DFT results

- brownmillerite barium indate: r²SCAN+rVV10 net magnetic moment 0.00 μB per atom
- Co2NZr6 in C2/m: DFT (r2SCAN) (remark: the magnetic order is undecided) net magnetic moment 0.17 μB per atom
- alpha-germanium telluride in R3m: r²SCAN+D4 net magnetic moment 0.00 μB per atom
- BaVS3 (barium vanadium sulfide) in Cmc2_1: DFT (r2SCAN) (remark: the magnetic order is undecided) net magnetic moment 0.00 μB per atom
- Cu7Ge3 in C2/m: DFT (r2SCAN) net magnetic moment 0.00 μB per atom
- Co2ZnGe in Fm-3m: DFT (r2SCAN) net magnetic moment 0.00 μB per atom
- La5AsTe4 in Immm: DFT (r2SCAN) net magnetic moment 0.00 μB per atom
- GePa3 in Pm-3m: DFT (r2SCAN) net magnetic moment 0.00 μB per atom
- Zr3Te2 in I4/mmm: r²SCAN+D4 net magnetic moment 0.00 μB per atom
- Y3MgAl in Cmcm: DFT (r2SCAN) net magnetic moment 0.00 μB per atom
- HfCl2 (hafnium dichloride) in R3m: HSE06+D3 net magnetic moment 0.00 μB per atom
- FeIrBr6 in C2: r²SCAN+U+rVV10 net magnetic moment 0.00 μB per atom
- BeCuInSe4Zn in I-4: r²SCAN+rVV10 net magnetic moment 0.00 μB per atom
- zircon-type thorium germanate: r²SCAN+rVV10 net magnetic moment 0.00 μB per atom
- Ge2Te3 in R-3m: vdW-DF-cx net magnetic moment 0.00 μB per atom
- AlO4RbSi in Pna2_1: DFT (r2SCAN) net magnetic moment 0.00 μB per atom